Q: What does HSE06 hybrid DFT give for Ba3SrNb2O9 (P63/m)?
A: The computed band gap is 5.18 eV.

Q: What does r2SCAN meta-GGA give for Mo15W (No. 65)?
A: The unscreened plasma energy of free electrons is 8.20 eV, the lowest plasmon is 11.13 eV, the sunlight absorbed by an opaque piece is 34 %, the daylight through a 10 nm film is 13 %, the width of hyperbolic range is 0.00 eV and the mean interband ε2 from 800 to 2500 nm is 19.